Computed values

rev-vdW-DF2 gives CH2N* dissociation to HCN* and H* on Mo/Si-terminated t-MoSi2(110) a C-H bond length in the transition state (breaking bond) of 1.60 Å, a rigid-slab imaginary frequency at the first-order saddle point, given as a positive number of 709 cm-1, a q_Bader(ads) at the TS of -1.83 e and a ZPE(TS) − ZPE(reactant state) of -0.15 eV.
rev-vdW-DF2 gives the reaction CHCCHCHCHCHO* + O* → CHCCHCCHCHO* + OH* on Ru(0001) a C-H bond length in the transition state (breaking bond) of 1.54 Å, a forming H-O bond distance at the TS of 1.31 Å, a rigid-slab imaginary frequency at the first-order saddle point, given as a positive number of 1654 cm-1, a q_Bader(ads) at the TS of -1.86 e and a ZPE(TS) − ZPE(reactant state) of -0.15 eV.
rev-vdW-DF2 predicts that the surface step CH3CC* + O* → CH2CC* + OH* on the (111) face of copper has a C-H bond length in the transition state (breaking bond) of 1.46 Å, a forming H-O bond distance at the TS of 1.18 Å, a rigid-slab imaginary frequency at the first-order saddle point, given as a positive number of 1178 cm-1, a q_Bader(ads) at the TS of -1.27 e and a ZPE(TS) − ZPE(reactant state) of -0.15 eV.
rev-vdW-DF2 gives CH3CH(CH3)O* dissociation into CH3C(CH3)O* and H* on the Si-terminated C49-TiSi2(021) surface (a < c < b) a C-H bond length in the transition state (breaking bond) of 1.60 Å, a rigid-slab imaginary frequency at the first-order saddle point, given as a positive number of 438 cm-1, a q_Bader(ads) at the TS of -0.72 e and a ZPE(TS) − ZPE(reactant state) of -0.18 eV.
rev-vdW-DF2 gives the reaction cyclo[CH(O)CHCH2CH2CHCH]* → cyclo[CH(O)CHCH2CHCHCH]* + H* on Rh(211) a C-H bond length in the transition state (breaking bond) of 1.38 Å, a rigid-slab imaginary frequency at the first-order saddle point, given as a positive number of 500 cm-1, a q_Bader(ads) at the TS of -0.65 e and a ZPE(TS) − ZPE(reactant state) of -0.12 eV.
rev-vdW-DF2 gives the reaction EtCpH* → (EtCp)* + H* on Al/Ir-terminated IrAl(110) (EtCpH: 1-ethylcyclopentadiene) a C-H bond length in the transition state (breaking bond) of 1.58 Å, a rigid-slab imaginary frequency at the first-order saddle point, given as a positive number of 1285 cm-1, a q_Bader(ads) at the TS of -0.67 e and a ZPE(TS) − ZPE(reactant state) of -0.18 eV.
rev-vdW-DF2 gives the reaction of a surface-bound acac ligand with one O adatom yielding surface-bound CH3C(O)CHC(CH2)O and OH on the (111) face of Mo (acac: acetylacetonate) a C-H bond length in the transition state (breaking bond) of 1.47 Å, a forming H-O bond distance at the TS of 1.31 Å, a rigid-slab imaginary frequency at the first-order saddle point, given as a positive number of 1479 cm-1, a q_Bader(ads) at the TS of -2.56 e and a ZPE(TS) − ZPE(reactant state) of -0.17 eV.
rev-vdW-DF2 predicts that the reaction CH3C(O)CC(CH3)O* + O* → CH3C(O)CC(CH2)O* + OH* on Ir(211) has a C-H bond length in the transition state (breaking bond) of 1.52 Å, a forming H-O bond distance at the TS of 1.16 Å, a rigid-slab imaginary frequency at the first-order saddle point, given as a positive number of 1138 cm-1, a q_Bader(ads) at the TS of -1.30 e and a ZPE(TS) − ZPE(reactant state) of -0.16 eV.
rev-vdW-DF2 gives CHNH* → CNH* + H* on the Sc/Si-terminated ScSi(010) surface (lattice constants c < a < b) a C-H bond length in the transition state (breaking bond) of 1.69 Å, a rigid-slab imaginary frequency at the first-order saddle point, given as a positive number of 788 cm-1, a q_Bader(ads) at the TS of -2.19 e and a ZPE(TS) − ZPE(reactant state) of -0.14 eV.
rev-vdW-DF2 gives the reaction NiCp2* → Ni(cyclo[CCHCHCHCH])(Cp)* + H* on Ni-terminated δ-Ni2Si(100) (axes b < a < c) a C-H bond length in the transition state (breaking bond) of 1.98 Å, a rigid-slab imaginary frequency at the first-order saddle point, given as a positive number of 459 cm-1, a q_Bader(ads) at the TS of -0.20 e and a ZPE(TS) − ZPE(reactant state) of -0.14 eV.
rev-vdW-DF2 predicts that H atom transfer from adsorbed CHOH to the Al-terminated θ-CuAl2(001) surface, leaving COH* has a C-H bond length in the transition state (breaking bond) of 2.02 Å, a rigid-slab imaginary frequency at the first-order saddle point, given as a positive number of 550 cm-1, a q_Bader(ads) at the TS of -1.79 e and a ZPE(TS) − ZPE(reactant state) of -0.17 eV.
rev-vdW-DF2 predicts that cleavage of hydrogen from surface-bound CH3CH(CH3)NCCH3, with CH3C(CH3)NCCH3 and H both staying adsorbed, on CoSi2(111) terminated by silicon has a C-H bond length in the transition state (breaking bond) of 1.61 Å, a rigid-slab imaginary frequency at the first-order saddle point, given as a positive number of 673 cm-1, a q_Bader(ads) at the TS of -1.49 e and a ZPE(TS) − ZPE(reactant state) of -0.19 eV.